Formula, Symmetry, Theory, Result
TiP2O7, No. 14, r2SCAN, average Bader volume per Ti atom 6.7 Å3; average Bader volume per P atom 2.8 Å3; average Bader volume per O atom 16.0 Å3
Zr3Ir2PdZn2Al, Amm2, r2SCAN, average Bader volume per Zr atom 13.6 Å3; average Bader volume per Ir atom 25.9 Å3; average Bader volume per Pd atom 23.2 Å3; average Bader volume per Zn atom 14.9 Å3; average Bader volume per Al atom 8.7 Å3
Ba3Si6O12N2, P-3, r2SCAN, average Bader volume per Ba atom 24.7 Å3; average Bader volume per Si atom 2.9 Å3; average Bader volume per O atom 16.4 Å3; average Bader volume per N atom 15.1 Å3
HgN2F2, No. 12, r2SCAN+rVV10, average Bader volume per Hg atom 18.2 Å3; average Bader volume per N atom 17.3 Å3; average Bader volume per F atom 14.5 Å3
HfGeS4, Cmc21, r2SCAN+rVV10, average Bader volume per Hf atom 12.0 Å3; average Bader volume per Ge atom 16.2 Å3; average Bader volume per S atom 25.4 Å3
Sc3Mg2Zr2, Cmmm, r2SCAN, average Bader volume per Sc atom 18.6 Å3; average Bader volume per Mg atom 24.1 Å3; average Bader volume per Zr atom 31.2 Å3
GaGeV8S16, P-4m2, r2SCAN, average Bader volume per Ga atom 12.8 Å3; average Bader volume per Ge atom 13.6 Å3; average Bader volume per V atom 9.3 Å3; average Bader volume per S atom 22.6 Å3
VNi4Ru, No. 63, r2SCAN, average Bader volume per V atom 9.1 Å3; average Bader volume per Ni atom 11.0 Å3; average Bader volume per Ru atom 14.5 Å3
MgNbPd6, P4/mmm, r2SCAN, average Bader volume per Mg atom 5.5 Å3; average Bader volume per Nb atom 12.5 Å3; average Bader volume per Pd atom 17.3 Å3
RhPdZnGa, No. 99, r2SCAN, average Bader volume per Rh atom 16.4 Å3; average Bader volume per Pd atom 16.5 Å3; average Bader volume per Zn atom 11.0 Å3; average Bader volume per Ga atom 11.1 Å3
NaBa3SbO6, No. 167, r2SCAN, average Bader volume per Na atom 8.5 Å3; average Bader volume per Ba atom 24.1 Å3; average Bader volume per Sb atom 9.1 Å3; average Bader volume per O atom 15.4 Å3
TiTaFe2, P4/mmm, r2SCAN, average Bader volume per Ti atom 10.0 Å3; average Bader volume per Ta atom 14.5 Å3; average Bader volume per Fe atom 15.3 Å3
Y2MgRh5Ge2, P4/mbm, r2SCAN, average Bader volume per Y atom 14.3 Å3; average Bader volume per Mg atom 6.0 Å3; average Bader volume per Rh atom 21.8 Å3; average Bader volume per Ge atom 13.3 Å3
Cs5NbS4Br2, Amm2, r2SCAN+rVV10, average Bader volume per Cs atom 39.5 Å3; average Bader volume per Nb atom 14.7 Å3; average Bader volume per S atom 39.7 Å3; average Bader volume per Br atom 44.6 Å3
Ti2AuGa, No. 65, r2SCAN, average Bader volume per Ti atom 11.4 Å3; average Bader volume per Au atom 23.4 Å3; average Bader volume per Ga atom 19.1 Å3
TlGaSiO4, No. 159, r2SCAN, average Bader volume per Tl atom 28.8 Å3; average Bader volume per Ga atom 8.6 Å3; average Bader volume per Si atom 2.8 Å3; average Bader volume per O atom 16.5 Å3
(NH3OH)Cl, No. 14, r2SCAN+rVV10, average Bader volume per N atom 11.1 Å3; average Bader volume per H atom 2.4 Å3; average Bader volume per Cl atom 30.3 Å3; average Bader volume per O atom 14.6 Å3
FrYbMnSe3, Cmcm, r2SCAN+rVV10, average Bader volume per Fr atom 42.1 Å3; average Bader volume per Yb atom 15.4 Å3; average Bader volume per Mn atom 14.1 Å3; average Bader volume per Se atom 37.5 Å3
NiRuIr2, No. 123, r2SCAN, average Bader volume per Ni atom 9.8 Å3; average Bader volume per Ru atom 12.4 Å3; average Bader volume per Ir atom 15.2 Å3
Ag10Ge4O13, No. 2, r2SCAN, average Bader volume per Ag atom 18.5 Å3; average Bader volume per Ge atom 7.8 Å3; average Bader volume per O atom 13.2 Å3
La4GeBiS2, P2/m, r2SCAN+rVV10, average Bader volume per La atom 23.8 Å3; average Bader volume per Ge atom 36.9 Å3; average Bader volume per Bi atom 42.1 Å3; average Bader volume per S atom 30.7 Å3
CaGa2Se4, Fddd, r2SCAN, average Bader volume per Ca atom 15.0 Å3; average Bader volume per Ga atom 14.0 Å3; average Bader volume per Se atom 33.4 Å3
Au2ZrSn, No. 139, r2SCAN, average Bader volume per Au atom 22.2 Å3; average Bader volume per Zr atom 14.4 Å3; average Bader volume per Sn atom 20.5 Å3
YSc2Au4Si4, No. 71, r2SCAN, average Bader volume per Y atom 15.9 Å3; average Bader volume per Sc atom 11.1 Å3; average Bader volume per Au atom 22.4 Å3; average Bader volume per Si atom 17.1 Å3
BaTe3S6, No. 36, r2SCAN+rVV10, average Bader volume per Ba atom 27.1 Å3; average Bader volume per Te atom 23.4 Å3; average Bader volume per S atom 29.0 Å3
Sn2Se3, No. 164, r2SCAN+rVV10, average Bader volume per Sn atom 19.8 Å3; average Bader volume per Se atom 30.3 Å3
Na3SbO(PO4)2, P212121, r2SCAN, average Bader volume per Na atom 9.1 Å3; average Bader volume per Sb atom 8.7 Å3; average Bader volume per P atom 2.9 Å3; average Bader volume per O atom 17.2 Å3
Y2RhCu3Ge4, No. 115, r2SCAN, average Bader volume per Y atom 15.7 Å3; average Bader volume per Rh atom 19.7 Å3; average Bader volume per Cu atom 14.7 Å3; average Bader volume per Ge atom 18.6 Å3
TiAsTe, No. 71, r2SCAN, average Bader volume per Ti atom 10.5 Å3; average Bader volume per As atom 22.5 Å3; average Bader volume per Te atom 27.9 Å3
CaGa2Al4, No. 65, r2SCAN, average Bader volume per Ca atom 14.5 Å3; average Bader volume per Ga atom 28.2 Å3; average Bader volume per Al atom 15.1 Å3
PbRh2(SeO3)4, No. 1, r2SCAN, average Bader volume per Pb atom 22.1 Å3; average Bader volume per Rh atom 12.0 Å3; average Bader volume per Se atom 15.0 Å3; average Bader volume per O atom 13.4 Å3
FeZn13, C2/m, r2SCAN, average Bader volume per Fe atom 12.3 Å3; average Bader volume per Zn atom 14.2 Å3